We ran HSE06, on the structure from r2SCAN+D4, of the electrons alone, at long wavelengths on PtSe2 (R-3m) and found that its Δn (HSE06) is 1.285 and its refractive index from the HSE06 hybrid functional is 3.610.
We ran r2SCAN+rVV10 on Mg2In2SeS4 (P-3m1) and found that its average volume per atom is 22.9 Å³ per atom.